DFT results

crystal, case, functional, remark, q_Bader of the reacting Ti atom at the transition state [e], q_Bader of the reacting O atom at the transition state [e], q_Bader of the reacting Zr atom at the transition state [e], q_Bader of the reacting N atom at the transition state [e]
bare (100) face of TiN, "reaction [C2H3O2]* + Zr(NMe2)4 → NMe2* + [C2H3O2]Zr(NMe2)3* (Zr(NMe2)4 = tetrakis(dimethylamido)zirconium) at a full inhibitor layer of acetic acid (bound by AcOH → C2H3O2* + ½ H2; 5.6 per nm²), 1.78 nm² surface unit cell", r2SCAN+rVV10, an unconfirmed saddle, 1.98, -1.29, 2.44, -1.20